| Crystal | Symmetry | System | Method | Remark | Result |
|---|---|---|---|---|---|
| baddeleyite-type hafnium(IV) oxide | - | Y–Nb defect pair (Y<sub>Hf</sub>–Nb<sub>Hf</sub>), charge -1, spin 1/2, about C1 symmetry, nucleus: Hf with 7 O at 2.04 to 2.24 Å, 3.4 Å from the atom with the most spin | HSE | - | net unpaired spin inside the atomic Voronoi polyhedron 0.005 electrons; N<sub>d</sub>↑ − N<sub>d</sub>↓ in the atom's PAW sphere 0.005 electrons |
| 4H-SiC | P63mc | Cl on C's site next to Ti on Si's site, 4H polytype, charge 0, spin 1/2, on the quasi-cubic site of C and the quasi-cubic site of Si, about Cs symmetry, nucleus: Ti with 4 C at 1.96 to 2.39 Å, 1 Cl at 2.41 Å and 1 Si at 2.64 Å, part of the defect and with the most spin | PBEsol on HSE06 geometries | the ground state is unsure | net unpaired spin inside the atomic Voronoi polyhedron 0.594 electrons |
| monoclinic zirconium(IV) oxide | P2<sub>1</sub>/c | vacancy–Nb defect pair (V<sub>O</sub>–Nb<sub>Zr</sub>), charge -1, spin 1, on the O site with 4 Zr at a mean 2.21 Å, about C1 symmetry, nucleus: Zr with 7 O at 2.05 to 2.29 Å, 3.43 Å from the atom with the most spin | DD-PBE0 on HSE06 geometries | - | net unpaired spin inside the atomic Voronoi polyhedron 0.011 electrons |